Calculated properties

With PET-MAD-S 1.6+D3(BJ) (machine-learned potential), we obtain for TaIrS4 in Pmn21 (+0.8% biaxial strain in the (001) plane) an elastic strain energy of 1.568 meV atom⁻¹ and an average of the two in-plane principal stresses (tension taken as positive) of 1.627 GPa.